r²SCAN+U predicts that MnO (space group Pm-3n) has a net magnetic moment μ of 0.00 μB/atom.